Computed values

## a-Al2O3 (7.2 OH/nm²), reaction O-H* + MoOCl4 → O-MoOCl3* + HCl at a full inhibitor layer of ethanol (bound by EtOH + OH* → C2H5O* + H2O; 5.4 per nm²), slab cell with a surface area of 1.11 nm²
optB88-vdW//r²SCAN+rVV10 results
remark: not checked against measurements; an unconfirmed saddle; one patch of a glass that a learned potential made; the slab has a lower form
transition-state energy relative to the separated reactants: -0.10 eV
activation barrier relative to the adsorbed state: 0.62 eV
ΔETS = ETS(with inhibitor) − ETS(without inhibitor), best site on each surface: 1.10 eV